## luzonite-type InGa3P4 (P-43m)
HSE results
theoretical band gap: 2.09 eV

## BaSr2Sn3O9 (C2)
r²SCAN results
theoretical band gap: 2.23 eV